orthorhombic SrZr₄N₆ (space group Cmcm), 600 K by r²SCAN → phonon frequency below which 50% of the heat is carried for a grain size of 100 nm 116 cm^-1, phonon frequency below which 90% of the heat is carried for a grain size of 100 nm 283 cm^-1
LaVO4 (space group P4/nbm) by r²SCAN → mean La on-site force constant 165 N/m, mean V on-site force constant 717 N/m, mean O on-site force constant 212 N/m